First-principles data

Cd4Te2SeS [No. 121] was studied in r²SCAN+rVV10, where its average volume per atom equals 30.5 Å³ per atom. HfTi4N4 [No. 87] was studied in r²SCAN+rVV10, where its magnetization M equals 0.00 μ_B/atom. A Li interstitial defect (Li(i)) in Cu2HgSiTe2Se2 [No. 5] was studied in a hydrogen-like model (on r²SCAN+rVV10's band mass) (remark: a hydrogen-like estimate), where its donor level below the CBM equals 0.01 eV and its depth of the defect's deepest level from the nearer band edge equals 0.01 eV. Within r²SCAN+rVV10, Na2SrNb2O7 [No. 139] is found to have an average volume per atom of 13.2 Å³ per atom. In experiments on MnAl2O4 (Fd-3m), the formation enthalpy is -2100 kJ/mol (298 K). MnAl2O4 spinel was studied in r²SCAN+U, where its heat of formation equals -3.02 eV atom⁻¹. rock-salt ScO (100) was studied in r2SCAN meta-GGA, where its molecular H2 adsorption energy (DFT, r2SCAN) equals -0.09 eV. Within r²SCAN+rVV10, catangasite (Ca3Ga3TaSi2O14) is found to have a bulk modulus K of 117 GPa. Pb7ZnSn24Te32 [No. 160] was studied in HSEsol, where its computed electronic band gap equals 0.30 eV.